Within DFT (r2SCAN), Ti5Co6Cu (Immm) is found to have a volume of 12.4 Å³ per atom.
Nb4CoPtAl6 (P-3m1, #164) was studied in DFT (PBEsol), where its formation energy equals -0.58 eV per atom.
Within r2SCAN+rVV10, the Co2ZrGe2 (100) surface (I4/mmm, #139) (7.5 Å thick layer) is found to have a density of states within about 0.2 eV of the Fermi level of 0.995 states/eV per atom.
the BaMgBiH (101) surface (P4/nmm, #129) (8.4 Å thick layer) was studied in hybrid DFT (HSE06), where its ionization energy equals 4.56 eV.